The (11-20) surface of ZnGeN2 (R3m, no. 160) (8.1 Å film) was studied in vdW-DF2, where its EA equals 5.42 eV.

The (11-20) surface of InN (7.2 Å film) was studied in HSEsol, where its ionisation energy equals 6.01 eV.

In4PSb2As (Pm, no. 6) was studied in PBE, where its enthalpy of mixing ΔH_mix from the Pmm2 end members In4PSb3 and In4PAs3 equals 4.120 meV per atom.

The (1 1 0) surface of NaLiSe (F-43m, no. 216) (13.8 Å film) was studied in PBE (remark: doubtful: the cells may differ in a second way, such as a distortion that only some of them made, so their differences needn't come from the stated change), where its EA equals 2.13 eV.